Computed values

Calculations on an Ag atom occupying a Ga lattice site in monoclinic InGaZnO4 [P2/m] (ordered-cation model, N↑ − N↓ equivalent to 0 μB at q = 0 and 1 μB at q = -1) with HSE yield a (-/0) charge transition level above the VBM of 1.54 eV and a (-/0) charge transition level below the CBM of 1.48 eV. Calculations on an extra Cu atom in OSG (SiCOH) in which one quarter of the bridges are CH2 (mean over the most stable site of each cell) with r2SCAN+rVV10 on r2SCAN geometries (remark: not checked against measurements; the glass is a bond-switching model) yield a (-/+) charge transition level above the VBM of 3.13 eV. Calculations on the S adatom on free-standing monolayer SnS (puckered) with r2SCAN+rVV10 with spin–orbit coupling (remark: such values missed their lab check) yield a (2-/0) charge transition level above the VBM of 1.52 eV, a (2-/0) charge transition level below the CBM of 0.26 eV and a vacuum-referenced (0/-2) charge transition level of -3.44 eV. With r²SCAN, we obtain for the H-As pair (H_i–As_Ge) in argutite (GeO2) (lowest-energy configuration for each charge state) (remark: the pair may not be bound; not checked against measurements) a (0/2+) charge transition level above the VBM of 2.08 eV, a pressure coefficient of the energy separation from the VBM up to the (+2/0) level of 30 meV/GPa and a d(EC − ET)/dp, +2/0 level of 22 meV/GPa. With HSE, we obtain for a Cd atom occupying a Si lattice site in alpha-quartz SiO2 (remark: the host's gap may be too narrow) a (2-/-) charge transition level above the VBM of 3.23 eV and a (2-/-) charge transition level below the CBM of 4.60 eV. Calculations on Au adatom, Se side, on free-standing monolayer Janus 2H-WSSe with rev-vdW-DF2 (remark: its spin or shape changed in this method; such values missed their lab check) yield a (0/+) charge transition level above the VBM of -0.12 eV, a (0/+) charge transition level below the CBM of 1.86 eV, a vacuum-referenced (+1/0) charge transition level of -5.76 eV, a (-/0) charge transition level above the VBM of 1.16 eV, a (-/0) charge transition level below the CBM of 0.58 eV and a vacuum-referenced (0/-1) charge transition level of -4.48 eV. Calculations on O2 on Se's site in free-standing monolayer 1T-ZrSe2 with HSE (remark: depends on the cell's size; the same atoms are lower as another defect; one charge is never the lowest in HSE06 (negative U); such values missed their lab check) yield a (-/0) charge transition level above the VBM of 1.01 eV, a (-/0) charge transition level below the CBM of 0.20 eV and a vacuum-referenced (0/-1) charge transition level of -5.17 eV. With HSE, we obtain for S_Sn in free-standing monolayer 1T-SnS2 (remark: such values missed their lab check) a (0/2+) charge transition level above the VBM of 0.60 eV, a (0/2+) charge transition level below the CBM of 1.92 eV and a vacuum-referenced (+2/0) charge transition level of -6.84 eV. With G₀W₀@r2SCAN + r2SCAN relaxation energies, we obtain for a Sc atom occupying a Ta lattice site in B-Ta2O5 [C2/c] (remark: less sure for a partly filled d or f shell; a charge may not be stable; the host's gap is unsure; not converged with the cell's size; not checked against measurements) a (-/0) charge transition level above the VBM of 1.25 eV. With HSE, we obtain for a Cu atom occupying a Li lattice site in LiNbO3-type LiTaO3 (remark: less sure for a partly filled d or f shell; the carriers may be the host's own; a charge may not be stable; the host's gap is unsure; this method missed its lab check) a (2+/4+) charge transition level above the VBM of 0.33 eV and a (2+/4+) charge transition level below the CBM of 5.15 eV. With HSE, we obtain for a Ge atom occupying a N lattice site in α-GaN (lowest-energy configuration for each charge state) (remark: not checked against measurements) a (0/+) charge transition level above the VBM of 1.38 eV, a pressure coefficient of the energy separation from the VBM up to the (+1/0) level of 2 meV/GPa and a d(EC − ET)/dp, +1/0 level of 36 meV/GPa. Calculations on the W interstitial in zircon-type ZrSiO4 with HSE (remark: a lower state may be missing; spin-orbit coupling matters here, and is left out; less sure for a partly filled d or f shell; a charge may not be stable; the host's gap may be too narrow; this method missed its lab check) yield a (0/+) charge transition level above the VBM of 5.12 eV, a (0/+) charge transition level below the CBM of 1.33 eV, a (-/0) charge transition level above the VBM of 5.28 eV, a (-/0) charge transition level below the CBM of 1.17 eV, a (2-/-) charge transition level above the VBM of 5.34 eV and a (2-/-) charge transition level below the CBM of 1.11 eV. Calculations on N on O's site in HfO2 [Pca21] (in its lowest form at each charge) with HSE (remark: its two charges lie on unlike sites or axes; not checked against measurements) yield a (-/0) charge transition level above the VBM of 1.93 eV, a pressure coefficient of the energy separation from the VBM up to the (0/-1) level of 5 meV/GPa and a d(EC − ET)/dp, 0/-1 level of 4 meV/GPa. With DD-r2SCAN, we obtain for the vacancy-Sb pair (Vac_Ge–Sb_Ge) in diamond-cubic Ge (net magnetization 1 μB (q = 0), 2 μB (q = -1)) (remark: the spin is unsure; depends on the cell's size) a (-/0) charge transition level above the VBM of 0.16 eV and a (-/0) charge transition level below the CBM of 0.54 eV. Calculations on the N self-interstitial in β-Si3N4 [P6_3/m] (net magnetization 0 μB (q = +1), 1 μB (q = 0)) with HISS (remark: this method missed its lab check) yield a (0/+) charge transition level above the VBM of 1.56 eV and a (0/+) charge transition level below the CBM of 5.06 eV. With rev-vdW-DF2, we obtain for Cr_Hf in free-standing monolayer 1T-HfS2 (remark: a shallow level, mostly set by the cell's size; depends on the cell's size; one charge is never the lowest in HSE06 (negative U); such values missed their lab check) a (-/0) charge transition level above the VBM of 0.22 eV, a (-/0) charge transition level below the CBM of 1.01 eV and a vacuum-referenced (0/-1) charge transition level of -6.30 eV.